Compound; Functional; Remark; Result
lone In adatom on Cl/Si(111) with every first-layer Si atom bearing one Cl; HSE06//r2SCAN+rVV10; "the same calculation in r2SCAN+rVV10 missed its lab check on barriers; the program warned about an electronic state; may depend on the cell and k-mesh"; hopping diffusion barrier in the easiest direction 0.115 eV
single Ni atom adsorbed on the Ru(0001) surface at a biaxial tensile strain of 3%; r2SCAN+rVV10; not checked against measurements; hopping diffusion barrier in the easiest direction 0.367 eV
a single Sn adatom on bare AlN(10-10); HSE06//r2SCAN+rVV10; "the same calculation in r2SCAN+rVV10 missed its lab check on barriers; assumes that the spin changes freely along the path"; "hopping diffusion barrier in the easiest direction 0.276 eV; hopping diffusion barrier in the second easiest direction 1.407 eV"
a single Os adatom on Au(100); GGA-PBEsol; "the same calculation in r2SCAN+rVV10 missed its lab check on barriers; the adatom is metastable, as it's lower once it enters or rearranges the surface"; "hopping diffusion barrier in the easiest direction 1.690 eV; barrier for exchange with a surface atom 0.124 eV"
isolated Pt adatom on Cu(110) under 1.5% biaxial compressive strain; GGA-PBEsol; not checked against measurements; "hopping diffusion barrier in the easiest direction 0.511 eV; hopping diffusion barrier in the second easiest direction 2.132 eV; barrier for exchange with a surface atom 0.257 eV"
single Co adatom on the Ta(110) surface whose outermost layer is one-quarter Bi; r2SCAN+rVV10; "not checked against measurements; the adatom is metastable, as it's lower once it enters or rearranges the surface; it may sink or react before it hops; probably depends on the cell's size; functionals disagree on its spin; the added element's arrangement is assumed"; "hopping diffusion barrier in the easiest direction 0.945 eV; barrier for exchange with a surface atom 0.183 eV"
individual Al atom on the (110) surface of Nb; RPBE; the same calculation in r2SCAN+rVV10 missed its lab check on barriers; hopping diffusion barrier in the easiest direction 0.274 eV
single Mo adatom on the Al(111) surface whose outermost layer is one-quarter Mn; GGA-PBEsol; "not checked against measurements; the adatom is metastable, as it's lower once it enters or rearranges the surface; a lower route may have been missed; the adatom is partly embedded, or the surface buckles under it; the added element's arrangement is assumed"; hopping diffusion barrier in the easiest direction 2.982 eV
individual Sn atom on the (100) surface of Fe; RPBE; the same calculation in r2SCAN+rVV10 missed its lab check on barriers; "hopping diffusion barrier in the easiest direction 0.663 eV; barrier for exchange with a surface atom 0.704 eV"
lone Pd adatom on Ti-terminated TiN(111) with nothing else adsorbed; r2SCAN+rVV10; "this method missed its lab check on barriers; the program warned about an electronic state; the slab's magnetism may be an artefact"; hopping diffusion barrier in the easiest direction 0.135 eV
individual Ta atom on the (100) surface of Ir; GGA-PBEsol; the same calculation in r2SCAN+rVV10 missed its lab check on barriers; "hopping diffusion barrier in the easiest direction 1.555 eV; barrier for exchange with a surface atom 1.420 eV"
individual Re atom on the (100) surface of Rh; GGA-PBEsol; "the same calculation in r2SCAN+rVV10 missed its lab check on barriers; the adatom is metastable, as it's lower once it enters or rearranges the surface"; "hopping diffusion barrier in the easiest direction 1.629 eV; barrier for exchange with a surface atom 0.630 eV"
individual Sn atom on the (111) surface of Pd; RPBE; "the same calculation in r2SCAN+rVV10 missed its lab check on barriers; the slab's magnetism may be an artefact"; hopping diffusion barrier in the easiest direction 0.123 eV
a single Si adatom on Pt(111); GGA-PBEsol; the same calculation in r2SCAN+rVV10 missed its lab check on barriers; hopping diffusion barrier in the easiest direction 0.343 eV
individual V atom on the (100) surface of Mo; r2SCAN+rVV10; "this method missed its lab check on barriers; the slab's magnetism may be an artefact"; hopping diffusion barrier in the easiest direction 0.860 eV
individual Sn atom on an uncovered TiC(100) substrate; r2SCAN+rVV10; this method missed its lab check on barriers; hopping diffusion barrier in the easiest direction 0.072 eV
individual Cl atom on an uncovered RuO2(110) substrate; RPBE; "the same calculation in r2SCAN+rVV10 missed its lab check on barriers; the slab's magnetism may be an artefact"; hopping diffusion barrier in the easiest direction 0.564 eV
a single Zn adatom on W(110); r2SCAN+rVV10; this method missed its lab check on barriers; hopping diffusion barrier in the easiest direction 0.316 eV
individual N atom on the (0001) surface of Zn; r2SCAN+rVV10; this method missed its lab check on barriers; hopping diffusion barrier in the easiest direction 0.546 eV
atomic Nb on a single ZrS2 sheet (1T polytype, isolated adatom); rev-vdW-DF2; the same calculation in r2SCAN+rVV10 missed its lab check on barriers; hopping diffusion barrier in the easiest direction 1.212 eV
individual Cu atom on the (0001) surface of Os; RPBE; the same calculation in r2SCAN+rVV10 missed its lab check on barriers; hopping diffusion barrier in the easiest direction 0.133 eV
single iron adatom on the bare NiSi(010) surface indexed in the Pnma setting with b as the smallest lattice parameter; RPBE; "the same calculation in r2SCAN+rVV10 missed its lab check on barriers; probably depends on the cell's size; functionals disagree on its spin; the thin slab distorts; the surface is metastable, as it has a lower form"; "hopping diffusion barrier in the easiest direction 1.049 eV; hopping diffusion barrier in the second easiest direction 1.748 eV"
individual Sb atom on an uncovered NiAl(110) substrate; RPBE; the same calculation in r2SCAN+rVV10 missed its lab check on barriers; "hopping diffusion barrier in the easiest direction 0.474 eV; hopping diffusion barrier in the second easiest direction 0.522 eV"
atomic Ge on a single PtSe2 sheet (1T polytype, isolated adatom); rev-vdW-DF2; the same calculation in r2SCAN+rVV10 missed its lab check on barriers; hopping diffusion barrier in the easiest direction 0.675 eV